First-principles data

Zr on W's site beside a vacancy of Se in free-standing monolayer 2H-WSe2
functional: HSE06
remark: such values missed their lab check
(0/+) CTL above the VBM: -0.16 eV
(0/+) CTL below the CBM: 2.23 eV
ε(+1/0) − E_vac: -5.63 eV
(-/0) CTL above the VBM: 0.64 eV
(-/0) CTL below the CBM: 1.44 eV
ε(0/-1) − E_vac: -4.84 eV

silicon, substitutional iridium, energetically preferred configuration in each charge state
functional: r2SCAN
(0/+) CTL above the VBM: 0.45 eV
rate of change with pressure of ET − EV for the (+1/0) level: -2 meV/GPa
∂(E_CBM − ε(+1/0))/∂P: -15 meV/GPa
experimental value: Si (Fd-3m): defect level below the conduction band = 0.62 eV (for Ir, donor, substitutional, DLTS)

monoclinic zirconia, cobalt dopant on a zirconium site, net spin moment: 5 μB for charge +2, 4 μB for charge +1
functional: r2SCAN
remark: the same atoms are lower as another defect; the spin is unsure; one charge would lose its carrier to a band; the host itself traps this carrier about as well; this method missed its lab check
(+/2+) CTL above the VBM: -0.15 eV
(+/2+) CTL below the CBM: 4.30 eV

sinoite (disilicon dinitride oxide), cerium dopant on a silicon site
functional: DD-RSH-CAM
remark: less sure for a partly filled d or f shell; the host's gap may be too wide; not checked against measurements
(0/+) CTL above the VBM: 1.39 eV
(0/+) CTL below the CBM: 6.71 eV
(-/0) CTL above the VBM: 4.38 eV
(-/0) CTL below the CBM: 3.72 eV

an adatom of Li on free-standing monolayer 2H-MoSe2
functional: r2SCAN+rVV10 + SOC
remark: a carrier spreads over the cell; such values missed their lab check
(0/+) CTL above the VBM: 1.09 eV
(0/+) CTL below the CBM: 0.37 eV
ε(+1/0) − E_vac: -4.39 eV

HZO (P-1, #2), chromium dopant on a zirconium site, alloy with an ordered atomic arrangement
functional: HSE06
remark: less sure for a partly filled d or f shell; the host's gap may be too narrow; this method missed its lab check
(+/2+) CTL above the VBM: 0.34 eV
(+/2+) CTL below the CBM: 5.11 eV
(0/+) CTL above the VBM: 0.81 eV
(0/+) CTL below the CBM: 4.64 eV
(-/0) CTL above the VBM: 1.50 eV
(-/0) CTL below the CBM: 3.94 eV

vanadium on B's site in free-standing monolayer h-BN
functional: rev-vdW-DF2
remark: such values missed their lab check
(0/+) CTL above the VBM: 0.75 eV
ε(+1/0) − E_vac: -5.23 eV
(-/0) CTL above the VBM: 3.62 eV
ε(0/-1) − E_vac: -2.35 eV

monoclinic HfO2 (P21/c), Zr on Hf's site, in its lowest form at each charge
functional: DD-r2SCAN
remark: not checked against measurements
(-/0) CTL above the VBM: 6.12 eV
rate of change with pressure of ET − EV for the (0/-1) level: 27 meV/GPa
∂(E_CBM − ε(0/-1))/∂P: -19 meV/GPa

4H-silicon carbide (P6_3mc, #186), nitrogen interstitial neighboring a hydrogen interstitial, energetically preferred configuration in each charge state
functional: r2SCAN
remark: not checked against measurements
(0/+) CTL above the VBM: 0.26 eV
rate of change with pressure of ET − EV for the (+1/0) level: 4 meV/GPa
∂(E_CBM − ε(+1/0))/∂P: -2 meV/GPa

zinc-blende AlAs (F-43m), Si on Al's site
functional: DD-RSH-CAM + a hydrogenic model with r2SCAN's band mass
remark: this method missed its lab check
(0/+) CTL above the VBM: 2.19 eV
(0/+) CTL below the CBM: 0.04 eV
experimental value: AlAs (F-43m): defect level below the conduction band = 0.07 eV (for Si, donor, approximate), defect level below the conduction band = 70 meV (for Si, donor, approximate value, photoluminescence and cathodoluminescence)

hafnon (hafnium silicate), titanium dopant on a hafnium site, energetically preferred configuration in each charge state
functional: HSE06
remark: not checked against measurements
(2-/-) CTL above the VBM: 6.37 eV
rate of change with pressure of ET − EV for the (-1/-2) level: 46 meV/GPa
∂(E_CBM − ε(-1/-2))/∂P: -22 meV/GPa

interstitial Ba atom in amorphous hydrogenated silicon nitride, a-SiN:H, containing 20 at.% H, lowest-energy site per supercell, averaged over supercells
functional: PBEsol on r2SCAN geometries
remark: not checked against measurements; the glass is a bond-switching model; the guest binds to a flaw of the glass in some cells
(0/2+) CTL above the VBM: 1.60 eV

Ru on Pt's site in free-standing monolayer 1T-PtS2
functional: HSE06
remark: the defect holds the carrier little better than the perfect sheet does; such values missed their lab check
(2-/-) CTL above the VBM: 3.11 eV
(2-/-) CTL below the CBM: -0.42 eV
ε(-1/-2) − E_vac: -3.90 eV

Os substitutional at the Mo site of freestanding single-layer 2H-MoS2
functional: r2SCAN+rVV10
remark: such values missed their lab check
(-/0) CTL above the VBM: 1.96 eV
(-/0) CTL below the CBM: -0.19 eV
ε(0/-1) − E_vac: -4.20 eV

tetragonal lead titanate (P4mm, #99), tungsten interstitial
functional: DD-RSH-CAM
remark: a lower state may be missing; spin-orbit coupling matters here, and is left out; less sure for a partly filled d or f shell; an unsure finite-size correction; the guest may have taken a host atom's site; this method missed its lab check
(5+/6+) CTL above the VBM: 1.87 eV
(5+/6+) CTL below the CBM: 2.01 eV

a vacancy of Se in free-standing monolayer SnSe (puckered)
functional: r2SCAN+rVV10
remark: one charge is never the lowest in HSE06 (negative U); such values missed their lab check
(-/0) CTL above the VBM: 1.06 eV
(-/0) CTL below the CBM: 0.32 eV
ε(0/-1) − E_vac: -3.59 eV

corundum (alumina), chromium dopant on an aluminum site, net spin moment: 1 μB for charge +2, 2 μB for charge +1
functional: DD-r2SCAN
(+/2+) CTL above the VBM: 0.58 eV
(+/2+) CTL below the CBM: 9.57 eV

gallium nitride, antimony dopant on a nitrogen site, net spin moment: 2 μB for charge +2, 1 μB for charge +1
functional: r2SCAN
remark: the spin is unsure; this method missed its lab check
(+/2+) CTL above the VBM: 0.14 eV
(+/2+) CTL below the CBM: 2.23 eV

Nb_W defect in freestanding single-layer 2H-WS2 at +4% biaxial strain
functional: r2SCAN+rVV10
remark: such values missed their lab check
(-/0) CTL above the VBM: 0.47 eV
(-/0) CTL below the CBM: 0.54 eV
ε(0/-1) − E_vac: -5.22 eV

yttrium aluminum nitride YAl3N4 (Cm, #8), tantalum dopant on an aluminum site, ordered compound, not a random alloy, Wyckoff site 2a, 4 × N at d_avg = 1.95 Å
functional: HSE06
remark: spin-orbit coupling matters here, and is left out; less sure for a partly filled d or f shell; a charge may not be stable; the host's gap may be too narrow
(-/0) CTL above the VBM: 3.69 eV
(-/0) CTL below the CBM: 0.05 eV

bixbyite indium oxide, nitrogen interstitial, energetically preferred configuration in each charge state
functional: HSE06
remark: not checked against measurements
(+/2+) CTL above the VBM: 2.11 eV
rate of change with pressure of ET − EV for the (+2/+1) level: -12 meV/GPa
∂(E_CBM − ε(+2/+1))/∂P: 50 meV/GPa

B-tantalum pentoxide (C2/c, #15), zirconium dopant on a tantalum site
functional: DD-RSH-CAM
remark: less sure for a partly filled d or f shell; a charge may not be stable; this method missed its lab check
(0/+) CTL above the VBM: 1.58 eV
(0/+) CTL below the CBM: 4.08 eV
(-/0) CTL above the VBM: 1.69 eV
(-/0) CTL below the CBM: 3.96 eV

β-silicon nitride (P6_3/m, #176), missing nitrogen atom neighboring antisite silicon on the nitrogen sublattice, N sites: CN = 3 to Si, d_avg = 1.73 Å, and CN = 3 to Si, d_avg = 1.74 Å, M = 1 μB (q = +1), 0 μB (q = 0), metastable at q = +1
functional: HSE06
(0/+) CTL above the VBM: 1.45 eV
(0/+) CTL below the CBM: 4.32 eV

lone O adatom on free-standing phosphorene-like (puckered) monolayer SnS
functional: dielectric-dependent range-separated hybrid r2SCAN
remark: one charge is never the lowest in HSE06 (negative U); a charge is only barely stable; such values missed their lab check
(0/+) CTL above the VBM: 0.53 eV
(0/+) CTL below the CBM: 2.56 eV
ε(+1/0) − E_vac: -5.14 eV

cassiterite (tin dioxide), silicon dopant on a tin site
functional: HSE06
remark: the host's gap may be too narrow
(0/+) CTL above the VBM: 0.51 eV
(0/+) CTL below the CBM: 2.36 eV

alpha-quartz germanium dioxide, gallium dopant on a germanium site
functional: r2SCAN with HSE06 band edges + a polaron self-interaction correction
remark: the host's gap may be too narrow; the carriers probably lie mostly on the host's atoms; this method missed its lab check
(-/0) CTL above the VBM: 2.24 eV
(-/0) CTL below the CBM: 3.24 eV

IGZO (P2/m, #10), missing oxygen atom neighboring a silicon dopant on a gallium site, ordered-cation model, ground-state structure for each q
functional: r2SCAN
remark: the pair may not be bound; its two charges lie on unlike sites or axes; not checked against measurements
(+/3+) CTL above the VBM: 1.21 eV
rate of change with pressure of ET − EV for the (+3/+1) level: -52 meV/GPa
∂(E_CBM − ε(+3/+1))/∂P: 72 meV/GPa

α-molybdenum ditelluride, chlorine dopant on a tellurium site
functional: HSE06
remark: a less sure level; a lower state may be missing; this method missed its lab check
(0/+) CTL above the VBM: 0.84 eV
(0/+) CTL below the CBM: 0.37 eV

indium aluminum nitride InAl7N8 (Cm, #8), chromium interstitial, alloy with an ordered atomic arrangement
functional: G₀W₀@r2SCAN + r2SCAN relaxation energies
remark: a lower state may be missing; less sure for a partly filled d or f shell; the host's gap may be too narrow; not converged with the cell's size; not checked against measurements
(0/+) CTL above the VBM: 4.53 eV

beta-Ga2O3 (C2/m), interstitial Ag
functional: r2SCAN with HSE06 band edges + a hydrogenic model with r2SCAN's band mass
remark: a lower state may be missing; less sure for a partly filled d or f shell; the host's gap may be too narrow
(0/+) CTL above the VBM: 4.17 eV
(0/+) CTL below the CBM: 0.03 eV

Si substituting for Se in free-standing monolayer InSe
functional: dielectric-dependent range-separated hybrid r2SCAN
remark: such values missed their lab check
(2-/-) CTL above the VBM: 3.20 eV
(2-/-) CTL below the CBM: -0.02 eV
ε(-1/-2) − E_vac: -3.75 eV

interstitial Co atom in amorphous hydrogenated silicon nitride, a-SiN:H, containing 20 at.% H, lowest-energy site per supercell, averaged over supercells
functional: r2SCAN
remark: not checked against measurements; the glass is a bond-switching model; the guest binds to a flaw of the glass in some cells; charge or spin leaves the guest in some cells; an electronic state is unsure; inside a band
(2+/3+) CTL above the VBM: -0.63 eV